Br$_{14}$C$_{20}$N$_{4}$ in P$\bar{1}$, at 3 GPa by r2SCAN+D3(BJ) → theoretical E$_{g}$^dir 1.269 eV
Bi$_{3}$InTe$_{6}$ in R3m by HSE06+D3(BJ) → theoretical E$_{g}$^dir 0.918 eV
CLaN$_{2}$O$_{2}$Y in P3m1 by hybrid DFT (HSE06) → theoretical E$_{g}$^dir 5.172 eV
GeO$_{5}$PbTi in C2/c, at 16 GPa by hybrid DFT (HSE06) → theoretical E$_{g}$^dir 2.749 eV, median of the energy distribution of optical transitions 8.042 eV
C$_{2}$H$_{4}$S$_{2}$ in Pna2$_{1}$, applied [010]–[100] shear of +0.75% by r2SCAN+D4 (remark: doubtful: the cell may not be fully relaxed) → theoretical E$_{g}$^dir 2.379 eV
Cs$_{3}$Se$_{4}$Ta in I$\bar{4}$2m by hybrid DFT (HSE06) → theoretical E$_{g}$^dir 3.146 eV, direction-averaged hole mass m$_{h}$ (harmonic mean) 2.256 m₀
CdLa$_{2}$O$_{6}$Pt in R$\bar{3}$, +2.4% axial strain in the [1$\bar{1}$00] direction by B3LYP → theoretical E$_{g}$^dir 3.740 eV
MgPbSnTe$_{3}$ in P3m1, +1.5% axial strain in the [0001] direction by hybrid DFT (HSE06) → theoretical E$_{g}$^dir 0.981 eV, energy relative to the unstrained structure 1.044 meV/atom, uniaxial normal stress (compression negative) 0.734 GPa